DFT results

Q: What does LDA give for a two-dimensional (2D) nanosheet of NbSSe?
A: The vacuum work function is 6.02 eV.

Q: What does PBE give for the (010) surface of CoNiB (space group Ima2) (5.0 Å film)?
A: The vacuum work function is 4.27 eV.

Q: What does PBE give for a thin (10-10)-oriented layer of WN (thickness ≈ 8 Å)?
A: The vacuum work function is 4.34 eV.

Task: estimate the PBEsol result for MgCuZnO3(11-20) surface (space group P3m1) (thickness t = 9.6 Å).
Answer: vacuum work function 4.95 eV

Task: estimate the PBEsol result for a thin (10-10)-oriented layer of Ta2C (approx. thickness 8 Å, W instead of the outermost Ta).
Answer: vacuum work function 4.12 eV

Q: What does PBEsol give for Nb2VCN2(001) surface (space group I4/mmm) (thickness t = 13.4 Å)?
A: The vacuum work function is 3.29 eV.

Task: estimate the PBE result for TaW(010) surface (space group Cmmm) (thickness t = 9.2 Å).
Answer: vacuum work function 4.76 eV

Q: What does RPBE give for a thin (001)-oriented layer of Ta2WSi6 (~13 Å thick ({0001} of the parent hexagonal lattice))?
A: The vacuum work function is 3.95 eV.